Computed values

Within r²SCAN+rVV10 with HSE06 band edges, Pnma FeB(110) on Pnnm Bi2O2S(011) (remark: this method failed a lab check: a barrier's change between two metals on one substrate) is found to have an electron barrier of -0.411 eV and a hole barrier of 1.75 eV.
Within r²SCAN+rVV10 with HSE06 band edges, Pm-3m ScPt3(100) on P21/m PbTi3O7(001), fit 2 (remark: this method failed a lab check: a barrier's change between two metals on one substrate) is found to have an electron barrier of 0.939 eV and a hole barrier of 2.35 eV.
Within r²SCAN with HSE06 band edges, molybdenum mononitride in contact with gallium antimonide (001) (remark: this method failed a lab check: a barrier's change between two contacts on one III–V crystal; this method failed a lab check: a barrier's change between two nitrides or other such compounds on Si or Ge) is found to have an electron barrier of 0.390 eV and a hole barrier of 0.148 eV.
SrPd2(110) [Fd-3m] on top of InGaP2(112) [P-4m2] [zincblende (110)] was studied in r²SCAN+rVV10 with HSE06 band edges (remark: this method failed a lab check: a barrier's change between two metals on one substrate), where its electron barrier equals 1.04 eV and its hole barrier equals 0.740 eV.
aluminum(100) [Fm-3m] on top of boron suboxide (10-11) [R-3m] was studied in r²SCAN+rVV10 with HSE06 band edges (remark: this method failed a lab check: a barrier's change between two metals on one substrate), where its electron barrier equals 0.865 eV and its hole barrier equals 1.94 eV.
Within r²SCAN with HSE06 band edges, cobalt in contact with InGaAs2(001) (remark: this method failed a lab check: a barrier's change between two contacts on one III–V crystal; this method failed a lab check: a barrier's change between two nitrides or other such compounds on Si or Ge) is found to have an electron barrier of 0.0700 eV and a hole barrier of 0.449 eV.
palladium monosilicide in contact with In2AsP(110) was studied in r²SCAN with HSE06 band edges (remark: this method failed a lab check: a barrier's change between two contacts on one III–V crystal; this method failed a lab check: a barrier's change between two nitrides or other such compounds on Si or Ge), where its electron barrier equals 0.00333 eV and its hole barrier equals 0.747 eV.
Within r²SCAN+rVV10 with HSE06 band edges, tantalum dioxide (100) [P4_2/mnm] on top of bismuth niobate (010) [Pnna] (remark: this method failed a lab check: a barrier's change between two metals on one substrate) is found to have an electron barrier of 0.203 eV and a hole barrier of 3.94 eV.
Within r²SCAN+rVV10 with HSE06 band edges, palladium(100) [Fm-3m] on top of ScAlCO(01-12) [R-3m] (remark: this method failed a lab check: a barrier's change between two metals on one substrate) is found to have an electron barrier of 1.04 eV and a hole barrier of 0.126 eV.
Within r²SCAN+rVV10 with HSE06 band edges, the interface between palladium(111) and yttrium tantalate (−111) is found to have an electron barrier of 2.55 eV.
a rhodium(100) contact to monolayer molybdenum ditelluride was studied in r²SCAN+rVV10 with HSE06 band edges (remark: this method failed a lab check: a barrier's change between two contacts, against spectra), where its electron barrier equals 0.804 eV and its hole barrier equals 0.572 eV.
Fm-3m Cu(100) on Fdd2 Sr3P4(110) was studied in r²SCAN+rVV10 with HSE06 band edges (remark: this method failed a lab check: a barrier's change between two metals on one substrate), where its electron barrier equals 0.640 eV and its hole barrier equals 0.860 eV.
Within r²SCAN+rVV10 with HSE06 band edges, molybdenum diboride (10-11) [R-3m] on top of tellurium(10-10) [P3_121] (remark: this method failed a lab check: a barrier's change between two metals on one substrate) is found to have an electron barrier of 0.278 eV and a hole barrier of 0.134 eV.
HfSiS(001) [P4/nmm] on top of hafnium oxide (110) [Fm-3m], coincidence cell 2 was studied in r²SCAN+rVV10 with HSE06 band edges (remark: this method failed a lab check: a barrier's change between two metals on one substrate), where its electron barrier equals 3.82 eV and its hole barrier equals 1.61 eV.
Within r²SCAN+rVV10 with HSE06 band edges, the interface between barium(110) and lanthanum scandate (100) is found to have an electron barrier of 1.27 eV.
Within r²SCAN+rVV10 with HSE06 band edges, LiPd(10-10) [P-6m2] on top of sodium bifluoride (01-12) [R-3m] (remark: this method failed a lab check: a barrier's change between two metals on one substrate) is found to have an electron barrier of 3.11 eV and a hole barrier of 6.30 eV.
Ti2AlN(0001) [P6_3/mmc] on top of hafnium oxide (001) [P4_2/nmc] was studied in r²SCAN+rVV10 with HSE06 band edges (remark: this method failed a lab check: a barrier's change between two metals on one substrate), where its electron barrier equals 1.17 eV and its hole barrier equals 5.13 eV.
Within r²SCAN+rVV10 with HSE06 band edges, PtCoO2(01-12) [R-3m] on top of yttrium fluoride (010) [Pnma] (remark: this method failed a lab check: a barrier's change between two metals on one substrate) is found to have an electron barrier of 4.48 eV and a hole barrier of 5.83 eV.
diplatinum silicide (100) [I4/mmm] on top of tantalum oxynitride (111) [P2_1/c] was studied in r²SCAN+rVV10 with HSE06 band edges (remark: this method failed a lab check: a barrier's change between two metals on one substrate), where its electron barrier equals 0.477 eV and its hole barrier equals 2.60 eV.
Within r²SCAN+rVV10 with HSE06 band edges, Cmcm BaPd(010) on P42/mnm GeO2(100) (remark: this method failed a lab check: a barrier's change between two metals on one substrate) is found to have an electron barrier of -0.440 eV and a hole barrier of 4.19 eV.
Within r²SCAN+rVV10 with HSE06 band edges, Cu15Si4(110) [I-43d] on top of gallium fluoride (10-14) [R-3c] (remark: this method failed a lab check: a barrier's change between two metals on one substrate) is found to have an electron barrier of 0.997 eV and a hole barrier of 6.76 eV.
Within r²SCAN+rVV10 with HSE06 band edges, Fm-3m Au(111) on Pnnm CaCl2(100) (remark: this method failed a lab check: a barrier's change between two metals on one substrate) is found to have an electron barrier of 3.73 eV and a hole barrier of 3.31 eV.
Within r²SCAN with HSE06 band edges, ruthenium dioxide in contact with gallium arsenide (001) (remark: this method failed a lab check: a barrier's change between two contacts on one III–V crystal; this method failed a lab check: a barrier's change between two nitrides or other such compounds on Si or Ge) is found to have an electron barrier of 1.29 eV and a hole barrier of -0.0618 eV. Experiment gives RuO2 on GaAs a Schottky barrier for electrons of 0.7 eV (n-type).
Pm-3m BaMoO3(100) on R-3m CuAlO2(01-12) was studied in r²SCAN+rVV10 with HSE06 band edges (remark: this method failed a lab check: a barrier's change between two metals on one substrate), where its electron barrier equals 1.91 eV and its hole barrier equals 1.58 eV.
cobalt disulfide (100) [Pa-3] on top of indium sulfide (001) [I4_1/amd] was studied in r²SCAN+rVV10 with HSE06 band edges (remark: this method failed a lab check: a barrier's change between two metals on one substrate), where its electron barrier equals 0.210 eV and its hole barrier equals 1.72 eV.
HoMg(110) [Pm-3m] on top of phosphorus(010) [Cmce] was studied in r²SCAN+rVV10 with HSE06 band edges (remark: this method failed a lab check: a barrier's change between two metals on one substrate; 4f levels left out), where its electron barrier equals 0.241 eV and its hole barrier equals 0.152 eV.
molybdenum disilicide in contact with CdZnTe2(110) was studied in r²SCAN with HSE06 band edges (remark: this method failed a lab check: a barrier's change between two contacts on one III–V crystal; this method failed a lab check: a barrier's change between two nitrides or other such compounds on Si or Ge), where its electron barrier equals 0.811 eV and its hole barrier equals 0.666 eV.
Within r²SCAN with HSE06 band edges, tungsten in contact with aluminum antimonide (001) (remark: this method failed a lab check: a barrier's change between two contacts on one III–V crystal; this method failed a lab check: a barrier's change between two nitrides or other such compounds on Si or Ge) is found to have an electron barrier of 0.891 eV and a hole barrier of 0.680 eV.
RhSi on Si(111) was studied in r²SCAN with HSE06 band edges (remark: this method failed a lab check: a barrier's change between two contacts on one III–V crystal; this method failed a lab check: a barrier's change between two nitrides or other such compounds on Si or Ge), where its electron barrier equals 0.589 eV and its hole barrier equals 0.530 eV. In the lab, RhSi on Si shows a Schottky barrier for electrons of 0.69 eV (n-type Si) and a Schottky barrier for holes of 0.34 eV (p-type).
Within r²SCAN+rVV10 with HSE06 band edges, a bismuth(0001) contact to monolayer WSSe (Se side down) (remark: this method failed a lab check: a barrier's change between two contacts, against spectra) is found to have an electron barrier of 0.549 eV and a hole barrier of 1.38 eV.
Within r²SCAN+rVV10 with HSE06 band edges, sodium(111) [Im-3m] on top of zirconium diselenide (0001) [P-3m1] (remark: this method failed a lab check: a barrier's change between two metals on one substrate) is found to have an electron barrier of 0.129 eV and a hole barrier of 0.717 eV.
an antimony(01-12) contact to monolayer WSi2N4 was studied in r²SCAN+rVV10 with HSE06 band edges (remark: this method failed a lab check: a barrier's change between two contacts, against spectra), where its electron barrier equals 1.05 eV and its hole barrier equals 1.65 eV.